First-principles data

Crystal & System & Functional & Remark & log10 of net reaction events per site per second at 150 °C, disregarding competing reactions & log10 of net reaction events per site per second at 250 °C, disregarding competing reactions & log10 of net reaction events per site per second at 350 °C, disregarding competing reactions \\
\hline
methyl-functionalized amorphous SiO$_{2}$ (model of SiOCH) with 2.8 Si-CH$_{3}$/nm² and 1.4 OH/nm² & reaction O-[C4H12NSi]* + HfCl4 → O-HfCl3* + [C4H12NSi]Cl at a full inhibitor layer of bis(dimethylamino)dimethylsilane (bound by SiMe2(NMe2)2 + H* → SiC4H12N* + C2H7N; 0.7 per nm²), surface cell area 1.45 nm², p = 10 Pa & transition-state theory on HSE06-D3(BJ)//r²SCAN+rVV10 & not checked against measurements; one patch of a glass that a learned potential made; the slab may have a lower form; with estimated vibrations & -15.8 & -12.8 & -10.7 \\
bare Ru(0001) & reaction Hf(NMe2)4 → C8H23HfN4* + H* (by C-H scission; Hf(NMe2)4 = tetrakis(dimethylamido)hafnium) at a full inhibitor layer of benzenethiol (bound by PhSH → C6H5* + S* + ½ H2; 1.9 per nm²), 1.57 nm² cell, gas at 10 Pa & transition-state theory on r²SCAN+rVV10 & not checked against measurements; assumes that the H is carried off; the inhibitors move aside, over an unknown barrier; with estimated vibrations & -9.4 & -8.9 & -8.5 \\